First-principles data

Task: estimate the HSE06 hybrid DFT result for BaSr$_{2}$Zn in P4mm.
Answer: theoretical VBM–CBM gap 0.00 eV

Task: estimate the HSE06 hybrid DFT result for neutral As$_{Al}$ (site 2 of 4) in Al$_{3}$P$_{2}$As in P$\bar{4}$m2 (relative to the pure elements, supercell of 48 atoms) (remark: doubtful: it includes the strain energy of another functional's geometry).
Answer: energy of formation 3.15 eV